DFT results

Q: What does r2SCAN give for a substitutional boron impurity at the carbon site (next to 3 Hf and 3 Ta) in Ta2HfV2C5 (space group R3m) (substituted fraction x = 1/20)?
A: The density of states within about 0.4 eV of the Fermi level is 0.337 states/eV per atom.

Q: What does PBEsol give for neutral antisite gold on the tantalum sublattice in AuTaHf2 (space group P4/mmm) (cell size N_atoms = 32) (remark: doubtful: it relaxed to a cell whose proportions differ from the given one's by over 8%)?
A: The density of states within about 0.4 eV of the Fermi level is 0.944 states/eV per atom.